Computed values

Within r2SCAN, tetragonal intermetallic BaMgGa2Al [No. 119] is found to have a color coordinate L* of 78, a CIELAB a* of 2, a CIE b* of -3 and a colour coordinate C* (CIELAB) of 4.
Within r2SCAN, orthorhombic intermetallic NbNiAl [No. 74] is found to have an unsigned quadrupole coupling constant (QCC) of Ni of 7.51 MHz, a frequency of the uppermost Ni NQR line of 4.21 MHz, a zz component of the Al electric-field-gradient tensor in its principal axis system of -0.60 ×10²¹ V/m², an asymmetry parameter η of the Al EFG tensor of 0.79, an unsigned quadrupole coupling constant (QCC) of Al of 2.12 MHz and a frequency of the uppermost Al NQR line of 0.581 MHz.